Computed values

Formula  Symmetry  Method  Single-crystal elastic constant C11 [GPa]  Single-crystal elastic constant C12 [GPa]  Single-crystal elastic constant C13 [GPa]  Single-crystal elastic constant C33 [GPa]  Single-crystal elastic constant C44 [GPa]
LaAg4Si2  I4/mmm  PET-OMat-S (machine-learned potential)  41.92  119.7  54.59  135.9  -3.79